Relaxed structures from a DFT study of an O vacancy near the interface of amorphous Al2O3 on ZnO(11-20)

They can include metastable forms and reference structures, such as a clean host or a free molecule. Learned potentials proposed many of the starting structures, and made any amorphous part.

A periodic cell (Al50O138Zn64, charge +2), relaxed in r2SCAN:
252
Lattice="11.2082 0 0 0 10.4233 0 0 0 24.4161" pbc="T T T"
Zn 7.554 2.083 0.293
O 7.572 5.167 0.487
O 3.904 7.14 0.539
O 7.553 10.395 0.469
O 9.802 1.812 0.585
Zn 9.532 10.271 0.598
Zn 3.801 5.149 0.672
Zn 7.547 7.321 0.693
Zn 1.91 7.843 0.736
O 3.795 2.024 0.838
O 1.886 4.601 0.818
O 9.514 7.253 0.775
O 1.95 9.755 0.753
Zn 3.692 0.023 0.941
Zn 1.895 2.585 0.853
Zn 9.48 5.25 1.037
O 6.748 2.087 2.15
Zn 6.721 0.053 2.271
Zn 10.404 2.491 2.31
O 4.758 4.594 2.281
Zn 6.629 5.133 2.262
Zn 4.808 7.794 2.279
O 4.87 9.779 2.314
O 10.36 9.774 2.3
Zn 1.034 10.363 2.338
O 1.078 1.919 2.431
Zn 4.881 2.626 2.392
O 6.639 7.139 2.387
O 1.101 7.174 2.425
Zn 10.462 7.829 2.42
O 10.437 4.491 2.461
Zn 1.065 5.227 2.519
O 3.931 1.937 3.943
O 9.486 1.933 3.935
Zn 7.636 2.577 3.854
O 7.607 4.556 3.856
O 3.9 7.178 3.906
Zn 7.616 7.8 3.947
O 7.609 9.781 3.858
Zn 2.059 2.551 4.012
O 2.054 4.529 4.024
Zn 3.897 5.206 3.962
O 9.481 7.144 3.968
Zn 2.043 7.817 4.026
O 2.031 9.782 3.956
Zn 3.903 10.38 3.962
Zn 9.481 10.385 3.959
Zn 9.462 5.171 4.06
O 6.723 1.937 5.482
O 4.845 4.548 5.545
Zn 6.708 5.176 5.514
Zn 4.846 7.771 5.549
O 4.851 9.745 5.543
O 10.434 9.74 5.548
Zn 6.712 10.382 5.524
O 1.099 1.926 5.596
Zn 10.444 2.548 5.55
Zn 4.862 2.571 5.565
O 10.447 4.525 5.604
Zn 1.1 5.164 5.635
O 1.1 7.14 5.61
O 6.711 7.148 5.566
Zn 10.44 7.765 5.587
Zn 1.091 10.376 5.582
Zn 7.659 2.54 7.114
O 7.651 4.518 7.105
O 7.654 9.733 7.118
O 3.922 1.924 7.157
O 9.519 1.903 7.16
Zn 2.056 2.553 7.195
O 2.055 4.527 7.219
Zn 9.514 5.141 7.231
Zn 3.914 5.162 7.178
O 3.92 7.137 7.166
O 9.514 7.118 7.191
Zn 2.052 7.762 7.225
Zn 7.65 7.76 7.187
O 2.046 9.736 7.173
Zn 3.91 10.369 7.159
Zn 9.519 10.351 7.197
O 6.741 1.902 8.74
Zn 6.716 5.15 8.715
O 1.132 1.917 8.813
Zn 10.465 2.513 8.765
Zn 4.886 2.554 8.752
O 4.852 4.531 8.791
O 10.468 4.489 8.818
Zn 1.118 5.139 8.841
O 6.73 7.124 8.821
Zn 10.478 7.745 8.783
Zn 4.864 7.765 8.779
O 4.864 9.737 8.753
O 10.463 9.719 8.807
Zn 6.736 10.345 8.752
Zn 1.114 10.361 8.791
O 1.136 7.119 8.854
Zn 7.69 2.527 10.329
O 7.676 4.502 10.284
O 7.689 9.677 10.325
Zn 3.914 10.382 10.348
O 9.537 1.825 10.374
O 3.978 1.946 10.376
Zn 2.118 2.577 10.369
Zn 3.929 5.147 10.413
O 3.967 7.127 10.412
O 9.565 7.081 10.39
Zn 2.1 7.745 10.441
Zn 7.694 7.712 10.423
O 2.065 9.711 10.367
O 2.051 4.555 10.462
Zn 9.547 5.093 10.452
Zn 9.56 10.256 10.483
Zn 10.56 2.396 11.906
O 4.919 9.765 11.93
O 1.229 1.815 12.008
O 6.788 1.853 12.019
Zn 4.888 2.523 12.036
O 10.544 4.365 12.046
Zn 6.818 5.121 11.953
Zn 10.483 7.639 12.034
Zn 4.881 7.77 12.039
Zn 6.81 10.251 12.007
O 4.929 4.541 12.062
O 10.53 9.634 12.139
Zn 1.209 10.239 12.075
Zn 1.167 5.143 12.193
O 6.739 7.107 12.209
O 1.231 7.185 12.233
O 8.013 4.152 13.083
O 9.222 6.546 13.147
O 8.07 9.335 13.169
O 2.638 9.454 13.218
O 3.676 1.641 13.327
O 2.504 4.189 13.289
O 9.319 1.548 13.405
Al 7.766 2.469 13.395
O 3.777 6.811 13.395
Al 2.111 2.459 13.458
Al 7.873 7.619 13.529
Al 4.136 10.362 13.507
Al 9.665 4.873 13.576
Al 4.019 5.045 13.565
Al 2.308 7.782 13.584
Al 9.643 9.995 13.803
O 0.683 2.887 14.409
O 0.213 5.557 14.368
O 5.491 10.026 14.503
O 11.126 0.326 14.57
O 10.011 8.399 14.698
O 6.863 2.001 14.833
Al 10.441 2.006 14.805
O 4.865 4.169 14.836
O 9.544 3.746 14.978
Al 11.146 7.104 15.129
O 1.385 8.149 15.107
O 7.568 7.444 15.306
Al 6.805 0.259 15.379
Al 1.255 4.365 15.421
Al 1.028 9.91 15.647
O 8.575 10.26 15.574
O 2.736 5.587 15.669
O 2.466 0.386 15.798
Al 6.131 3.226 15.911
O 2.381 3.108 16.186
O 6.794 4.905 16.225
Al 9.007 8.126 16.178
Al 3.763 4.174 16.272
O 4.987 7.712 16.347
Al 6.386 6.622 16.363
O 10.028 1.921 16.559
O 10.259 6.852 16.631
Al 9.846 3.693 16.689
Al 3.161 1.56 16.904
O 4.669 2.683 16.913
O 0.21 4.499 16.936
Al 3.419 6.76 16.974
O 6.391 0.096 17.085
Al 9.42 0.317 17.118
O 11.081 9.906 17.178
O 7.223 2.803 17.378
O 4.427 5.346 17.534
Al 5.029 9.143 17.62
O 1.707 6.835 17.748
O 8.678 8.858 17.752
O 4.025 0.133 17.899
Al 7.265 4.629 17.922
Al 0.082 6.074 17.988
O 7.1 6.584 18.032
O 9.047 4.503 18.08
Al 6.978 1.314 18.249
O 3.839 7.942 18.405
O 2.202 1.573 18.553
O 8.679 0.855 18.712
Al 0.026 9.255 18.786
Al 7.532 8.082 18.856
O 2.601 4.233 18.968
Al 1.347 2.974 19.138
Al 4.385 4.5 19.076
O 10.771 7.579 19.062
Al 2.947 0.136 19.242
Al 2.33 7.671 19.168
O 6.125 9.119 19.162
O 10.84 2.409 19.266
O 6.165 4.189 19.298
O 1.684 9.321 19.343
Al 9.941 3.941 19.492
O 0.065 5.024 19.551
O 6.349 1.507 19.997
Al 9.613 1.444 20.16
O 10.323 9.806 20.344
O 8.67 3.067 20.381
O 2.119 6.678 20.53
O 8.151 7.755 20.508
Al 9.902 7.899 20.523
Al 5.756 10.26 20.483
Al 6.925 3.208 20.595
Al 2.23 4.845 20.714
O 3.957 10.274 20.719
O 4.086 4.737 20.815
O 1.608 3.091 20.911
O 10.968 7.519 21.823
O 6.665 9.588 21.842
O 10.164 1.439 21.947
O 6.747 4.455 21.887
O 1.363 0.213 22.045
Al 5.126 5.112 22.141
Al 10.857 10.22 22.08
Al 1.656 2.006 22.238
O 5.408 6.858 22.206
Al 1.527 7.053 22.196
Al 7.088 7.745 22.154
O 1.831 5.263 22.422
Al 3.114 10.101 22.371
O 2.825 8.257 22.62
O 3.294 1.57 22.686
O 8.457 6.641 22.812
O 8.38 3.09 23.247
Al 8.034 4.822 23.188
O 6.006 1.516 23.449
O 10.092 9.306 23.377
Al 10.099 2.688 23.464
O 4.561 4.169 23.536
Al 10.171 7.475 23.51
Al 4.526 7.916 23.456
O 0.794 2.778 23.566
O 4.496 9.754 23.573
Al 6.329 10.145 23.568
Al 4.516 2.385 23.654
O 10.291 4.601 23.716
Al 0.848 4.896 23.807
O 0.679 6.83 23.942
O 6.437 8.256 23.87

A periodic cell (Al50O138Zn64), relaxed in r2SCAN:
252
Lattice="11.2082 0 0 0 10.4233 0 0 0 24.4161" pbc="T T T"
Zn 7.553 2.418 0.296
O 7.59 4.81 0.449
O 3.905 7.15 0.533
O 7.583 10.088 0.54
Zn 9.585 10.355 0.527
O 9.736 1.884 0.574
Zn 3.818 5.154 0.638
Zn 1.906 7.855 0.683
Zn 1.893 2.595 0.822
O 1.905 4.623 0.802
O 9.493 7.296 0.751
Zn 7.653 7.964 0.797
O 1.963 9.762 0.8
Zn 3.707 0.034 0.91
O 3.791 2.042 0.856
Zn 9.423 5.291 0.974
O 6.778 2.106 2.143
Zn 6.688 5.241 2.135
Zn 4.825 7.813 2.237
Zn 6.733 0.118 2.274
Zn 10.393 2.563 2.284
O 4.807 4.646 2.26
O 6.701 7.229 2.324
O 4.885 9.808 2.311
O 10.358 9.816 2.282
Zn 1.035 10.398 2.349
O 1.064 1.962 2.426
Zn 4.903 2.675 2.373
O 10.419 4.56 2.437
O 1.109 7.207 2.419
Zn 10.476 7.861 2.384
Zn 1.06 5.256 2.478
Zn 7.646 2.649 3.846
O 7.595 4.627 3.819
Zn 9.493 0.007 3.943
O 3.946 1.979 3.935
O 9.496 1.985 3.936
Zn 3.917 5.234 3.929
O 3.926 7.212 3.89
O 7.618 9.822 3.874
Zn 3.916 10.416 3.944
Zn 2.063 2.587 3.999
O 2.063 4.569 4.004
Zn 9.465 5.219 4.037
O 9.496 7.198 3.965
Zn 2.058 7.847 4.005
Zn 7.624 7.836 3.951
O 2.041 9.819 3.977
Zn 6.724 -0.001 5.533
O 6.74 1.984 5.484
O 4.846 4.582 5.539
Zn 6.715 5.204 5.496
Zn 4.849 7.806 5.543
O 4.858 9.783 5.543
O 1.118 1.968 5.609
Zn 4.867 2.602 5.565
Zn 10.454 2.582 5.558
O 10.448 4.565 5.598
Zn 1.111 5.193 5.621
O 1.116 7.174 5.608
O 6.719 7.182 5.569
Zn 10.452 7.804 5.586
O 10.437 9.785 5.556
Zn 1.1 10.413 5.597
Zn 7.676 2.567 7.129
O 7.655 4.549 7.104
O 7.66 9.76 7.133
O 9.542 1.934 7.186
O 3.936 1.95 7.165
Zn 2.063 2.574 7.232
O 2.055 4.553 7.222
Zn 3.919 5.184 7.178
Zn 9.527 5.166 7.24
O 9.526 7.148 7.198
O 3.926 7.164 7.165
Zn 2.052 7.784 7.238
Zn 7.657 7.782 7.201
O 2.046 9.763 7.195
Zn 3.916 10.392 7.164
Zn 9.529 10.376 7.221
Zn 6.731 5.158 8.736
O 6.766 1.917 8.758
Zn 10.482 2.521 8.817
Zn 4.901 2.561 8.774
O 4.859 4.543 8.79
O 10.465 4.503 8.835
O 6.74 7.137 8.838
Zn 4.868 7.773 8.792
Zn 10.474 7.754 8.815
O 4.87 9.748 8.755
O 10.46 9.732 8.838
Zn 1.113 10.379 8.826
Zn 6.747 10.355 8.784
O 1.158 1.937 8.863
Zn 1.123 5.138 8.864
O 1.137 7.124 8.863
O 7.678 4.488 10.303
O 7.704 9.683 10.35
O 9.593 1.829 10.44
O 3.992 1.937 10.386
Zn 7.733 2.506 10.365
Zn 3.924 5.136 10.42
O 3.958 7.118 10.411
O 9.561 7.07 10.413
O 2.05 9.712 10.398
Zn 3.902 10.374 10.354
Zn 2.118 2.543 10.494
O 2.051 4.535 10.48
Zn 9.553 5.075 10.501
Zn 2.086 7.746 10.47
Zn 7.694 7.716 10.465
Zn 9.582 10.254 10.556
O 4.93 9.736 11.904
O 6.796 1.835 12.027
Zn 10.636 2.37 12.022
Zn 6.822 5.089 11.986
O 1.309 1.79 12.146
Zn 4.89 2.494 12.063
O 10.529 4.35 12.084
O 4.919 4.516 12.064
Zn 10.461 7.611 12.083
Zn 4.872 7.745 12.054
Zn 6.818 10.226 12.06
Zn 1.16 5.092 12.221
O 6.729 7.071 12.226
O 1.219 7.152 12.236
O 10.53 9.597 12.207
Zn 1.203 10.242 12.151
O 8.015 4.13 13.124
O 9.214 6.509 13.197
O 8.079 9.26 13.166
O 2.672 9.406 13.199
O 9.298 1.538 13.422
O 3.734 1.61 13.372
Al 7.75 2.45 13.426
O 2.485 4.176 13.352
O 3.757 6.783 13.399
Al 4.157 10.324 13.493
Al 4.018 5.024 13.568
Al 7.848 7.566 13.585
Al 2.288 7.76 13.589
Al 9.661 4.826 13.662
Al 2.186 2.419 13.766
Al 9.582 9.951 13.913
O 0.562 2.895 14.354
O 0.195 5.553 14.367
O 5.543 9.989 14.444
O 11.087 0.274 14.623
O 6.778 2.022 14.824
O 9.914 8.348 14.839
Al 10.385 1.968 14.854
O 4.896 4.235 14.859
O 9.516 3.72 15.105
O 1.345 8.134 15.09
Al 11.126 7.086 15.159
Al 1.246 4.357 15.337
O 7.493 7.346 15.336
Al 6.772 0.289 15.392
O 8.53 10.387 15.523
O 2.419 0.362 15.735
O 2.696 5.562 15.722
Al 0.965 9.87 15.742
O 2.502 2.991 15.755
Al 6.143 3.25 15.955
Al 3.749 4.176 16.267
O 6.847 4.883 16.259
O 4.941 7.747 16.334
Al 8.945 7.83 16.291
Al 6.265 6.547 16.435
O 10.117 1.825 16.609
O 10.277 6.681 16.646
Al 9.947 3.575 16.831
Al 3.147 1.517 16.862
O 4.633 2.713 16.943
O 0.346 4.372 16.928
Al 3.406 6.777 16.987
O 6.311 0.111 17.076
Al 9.419 0.207 17.102
O 11.056 9.755 17.243
O 7.25 2.785 17.372
O 4.538 5.416 17.457
Al 5.004 9.152 17.633
O 1.698 6.86 17.731
O 8.671 8.819 17.711
O 3.93 0.107 17.881
Al 7.397 4.616 17.935
Al 0.146 5.976 18.001
O 7.162 6.604 18.009
O 9.169 4.506 18.135
Al 6.989 1.299 18.243
O 2.084 1.595 18.405
O 3.831 7.94 18.417
O 8.649 0.8 18.63
O 2.742 4.143 18.748
Al 7.566 8.081 18.908
Al 11.031 9.088 18.929
Al 1.277 3.074 19.026
Al 4.454 4.49 18.997
O 10.645 7.36 19.147
O 6.126 9.113 19.146
Al 2.792 0.164 19.199
Al 2.308 7.706 19.157
O 10.784 2.553 19.267
O 6.215 4.204 19.258
O 1.575 9.292 19.338
O 0.445 4.848 19.462
Al 9.913 4.15 19.802
O 6.262 1.495 19.948
Al 9.663 1.433 20.047
O 10.348 10.107 20.242
O 8.601 2.911 20.32
Al 5.697 10.258 20.447
O 2.142 6.694 20.5
O 8.094 7.647 20.54
Al 6.917 3.174 20.555
Al 2.179 4.841 20.582
Al 9.719 6.694 20.613
O 4.058 4.749 20.72
O 3.886 10.27 20.658
O 1.738 3.033 20.805
O 10.906 7.417 21.78
O 6.609 9.611 21.824
O 6.679 4.396 21.865
O 1.377 0.191 22.02
O 10.289 1.514 21.97
Al 10.84 10.237 21.968
Al 5.07 5.086 22.076
Al 1.487 7.034 22.142
Al 7.064 7.71 22.106
Al 1.654 1.996 22.17
O 5.361 6.828 22.164
O 1.783 5.242 22.34
Al 3.096 10.086 22.331
O 2.8 8.238 22.617
O 3.306 1.55 22.686
O 8.445 6.614 22.82
O 8.423 3.069 23.085
Al 8.044 4.793 23.073
O 10.142 9.334 23.343
Al 10.128 2.696 23.399
Al 4.51 7.897 23.415
O 0.851 2.794 23.544
O 4.522 4.149 23.5
Al 10.175 7.504 23.461
O 6.044 1.496 23.64
O 4.476 9.749 23.555
Al 6.324 10.118 23.57
Al 4.515 2.366 23.661
O 10.324 4.578 23.758
Al 0.865 4.883 23.771
O 6.383 8.213 23.804
O 0.683 6.834 23.931

A periodic cell (Al50O138Zn64, charge +1, net moment 1 μB), relaxed in r2SCAN:
252
Lattice="11.2082 0 0 0 10.4233 0 0 0 24.4161" pbc="T T T"
Zn 7.575 2.321 0.304
O 7.585 4.886 0.466
O 3.919 7.139 0.538
O 7.588 10.088 0.539
Zn 9.594 10.327 0.535
O 9.73 1.86 0.58
Zn 3.832 5.146 0.661
O 9.494 7.291 0.742
Zn 1.926 7.849 0.708
O 1.92 4.614 0.828
Zn 7.653 7.948 0.82
O 1.971 9.759 0.783
Zn 3.716 0.02 0.926
O 3.81 2.025 0.863
Zn 1.918 2.589 0.854
Zn 9.431 5.286 0.982
O 6.785 2.088 2.137
Zn 6.684 5.24 2.162
Zn 6.734 0.1 2.286
Zn 10.4 2.549 2.288
O 4.813 4.633 2.278
O 6.7 7.229 2.34
Zn 4.826 7.804 2.256
O 4.891 9.795 2.319
O 10.368 9.8 2.277
Zn 1.045 10.385 2.344
O 1.066 1.946 2.433
Zn 4.916 2.666 2.385
O 10.426 4.547 2.431
O 1.114 7.197 2.422
Zn 10.481 7.848 2.389
Zn 1.064 5.248 2.5
Zn 7.65 2.637 3.844
O 7.601 4.614 3.823
O 3.949 1.968 3.934
O 9.496 1.973 3.927
Zn 3.917 5.223 3.943
O 3.925 7.2 3.896
O 7.627 9.812 3.875
Zn 9.5 10.421 3.938
Zn 2.068 2.576 4.002
O 2.066 4.556 4.014
Zn 9.467 5.206 4.036
O 9.499 7.183 3.958
Zn 2.061 7.838 4.013
Zn 7.631 7.83 3.964
O 2.046 9.807 3.967
Zn 3.918 10.408 3.951
O 6.737 1.974 5.474
Zn 10.453 2.574 5.546
O 4.849 4.572 5.546
Zn 6.715 5.195 5.498
Zn 4.852 7.798 5.546
O 4.862 9.773 5.543
O 10.44 9.772 5.544
Zn 6.725 10.415 5.53
O 1.112 1.955 5.596
Zn 4.869 2.595 5.564
O 10.45 4.555 5.592
Zn 1.109 5.187 5.624
O 1.115 7.165 5.606
O 6.718 7.171 5.569
Zn 10.454 7.793 5.58
Zn 1.101 10.402 5.587
Zn 7.669 2.561 7.118
O 7.655 4.541 7.101
O 7.661 9.753 7.125
O 3.93 1.944 7.158
O 9.531 1.925 7.163
Zn 2.062 2.571 7.205
O 2.056 4.548 7.219
Zn 3.919 5.181 7.18
Zn 9.523 5.161 7.229
O 9.525 7.141 7.188
O 3.926 7.158 7.164
Zn 2.055 7.779 7.231
Zn 7.657 7.777 7.195
O 2.05 9.756 7.182
Zn 3.916 10.386 7.159
Zn 9.528 10.37 7.202
O 6.752 1.915 8.744
Zn 6.726 5.158 8.725
O 1.141 1.93 8.823
Zn 10.469 2.522 8.783
Zn 4.894 2.564 8.761
O 4.856 4.542 8.793
O 10.465 4.502 8.824
Zn 1.119 5.146 8.849
O 6.737 7.134 8.828
Zn 4.868 7.773 8.787
Zn 10.477 7.753 8.797
O 4.869 9.747 8.751
O 10.461 9.729 8.819
Zn 1.113 10.372 8.805
Zn 6.743 10.355 8.766
O 1.138 7.128 8.857
Zn 7.704 2.518 10.346
O 7.677 4.497 10.295
O 7.693 9.682 10.335
Zn 3.908 10.382 10.346
O 9.555 1.826 10.394
O 3.983 1.947 10.38
Zn 2.117 2.57 10.404
Zn 3.928 5.143 10.423
O 3.964 7.123 10.411
O 9.565 7.079 10.401
Zn 7.695 7.717 10.443
O 2.058 9.712 10.378
O 2.049 4.552 10.469
Zn 9.55 5.087 10.479
Zn 2.095 7.745 10.457
Zn 9.569 10.253 10.516
O 4.922 9.75 11.91
O 1.249 1.799 12.039
O 6.792 1.846 12.027
Zn 10.573 2.38 11.952
Zn 6.822 5.103 11.974
Zn 4.877 7.756 12.046
Zn 6.812 10.238 12.035
Zn 4.889 2.511 12.051
O 10.535 4.353 12.066
O 4.926 4.529 12.07
Zn 10.472 7.629 12.061
Zn 1.204 10.228 12.108
Zn 1.158 5.123 12.21
O 6.736 7.088 12.214
O 1.225 7.17 12.241
O 10.53 9.62 12.172
O 8.016 4.14 13.11
O 9.223 6.521 13.168
O 8.082 9.294 13.155
O 2.655 9.428 13.207
O 3.685 1.62 13.338
O 2.498 4.17 13.3
O 9.313 1.544 13.416
Al 7.758 2.459 13.419
O 3.77 6.794 13.397
Al 2.12 2.435 13.524
Al 7.868 7.591 13.547
Al 4.144 10.341 13.493
Al 9.667 4.845 13.628
Al 4.012 5.029 13.576
Al 2.301 7.769 13.597
Al 9.614 9.975 13.863
O 0.636 2.878 14.38
O 0.205 5.539 14.371
O 5.521 10.007 14.458
O 11.111 0.292 14.609
O 6.811 2.013 14.83
Al 10.422 1.98 14.835
O 9.974 8.37 14.757
O 4.86 4.173 14.85
O 9.534 3.725 15.051
Al 11.145 7.086 15.141
O 1.37 8.135 15.108
O 7.54 7.404 15.312
Al 6.785 0.274 15.383
Al 1.244 4.342 15.406
O 8.549 10.327 15.536
O 2.713 5.579 15.678
Al 0.985 9.881 15.732
O 2.435 0.357 15.811
Al 6.124 3.239 15.939
O 2.413 3.061 16.055
O 6.787 4.906 16.239
Al 8.99 7.984 16.224
Al 3.748 4.176 16.28
O 4.96 7.725 16.343
Al 6.339 6.61 16.387
O 10.079 1.861 16.587
O 10.264 6.767 16.631
Al 9.881 3.617 16.778
Al 3.133 1.542 16.916
O 0.255 4.441 16.947
O 4.65 2.708 16.969
Al 3.398 6.766 16.981
O 6.334 0.109 17.073
Al 9.413 0.253 17.113
O 11.048 9.795 17.237
O 7.242 2.809 17.364
O 4.433 5.369 17.52
Al 5.005 9.151 17.631
O 1.682 6.829 17.746
O 8.662 8.846 17.716
O 3.975 0.125 17.922
Al 7.312 4.641 17.926
Al 0.094 6.017 17.988
O 7.126 6.598 18.015
O 9.092 4.521 18.117
Al 6.972 1.317 18.234
O 3.806 7.951 18.398
O 2.123 1.561 18.517
O 8.643 0.84 18.651
O 2.626 4.183 18.902
Al 7.559 8.083 18.881
Al 11.057 9.141 18.914
Al 4.395 4.454 19.037
Al 1.293 2.996 19.11
O 10.627 7.429 19.129
O 6.124 9.105 19.146
Al 2.838 0.109 19.233
O 10.788 2.511 19.24
Al 2.302 7.67 19.165
O 6.178 4.192 19.272
O 1.587 9.268 19.357
O 0.221 4.956 19.547
Al 9.899 4.047 19.656
O 6.288 1.496 19.965
Al 9.658 1.418 20.085
O 10.358 10.11 20.254
O 8.625 2.968 20.35
O 2.142 6.661 20.519
O 8.11 7.644 20.512
Al 5.718 10.248 20.454
Al 6.911 3.177 20.562
Al 9.761 6.852 20.588
Al 2.206 4.819 20.664
O 3.913 10.243 20.692
O 4.066 4.685 20.777
O 1.635 3.053 20.888
O 10.936 7.398 21.789
O 6.639 9.588 21.82
O 6.698 4.4 21.871
O 1.383 0.184 22.046
O 10.267 1.511 21.977
Al 10.848 10.241 21.986
Al 5.087 5.072 22.109
Al 7.075 7.693 22.102
Al 1.659 1.979 22.228
O 5.371 6.816 22.162
Al 1.521 7.026 22.173
O 1.831 5.241 22.4
Al 3.111 10.075 22.356
O 2.82 8.23 22.624
O 3.32 1.546 22.692
O 8.481 6.574 22.758
O 8.422 3.076 23.124
Al 8.009 4.787 23.129
O 10.143 9.316 23.333
Al 10.131 2.696 23.424
Al 4.529 7.883 23.425
O 4.557 4.136 23.531
Al 10.193 7.489 23.475
O 6.06 1.475 23.614
O 0.848 2.769 23.59
O 4.5 9.732 23.567
Al 6.342 10.097 23.567
Al 4.537 2.352 23.673
O 10.341 4.577 23.749
Al 0.88 4.881 23.809
O 6.415 8.188 23.797
O 0.694 6.834 23.943
